{"formula": "cubic Ag₄BiSb", "sg": "F4̄3m, No. 216", "case": "Si_Bi center, 1 out of 4", "xc": "DFT (r2SCAN)", "density of states within about 0.4 eV of the Fermi level [states/eV per atom]": 0.396}
{"formula": "HfTiSe2Te2", "sg": "P-3m1", "case": "neutral Te vacancy, 54-atom cell", "xc": "DFT (r2SCAN)", "density of states within about 0.4 eV of the Fermi level [states/eV per atom]": 0.502}